First-principles data

Q: What does PBE give for GaN2Sc (No. 187)?
A: The atomic volume is 12.7 Å3/atom.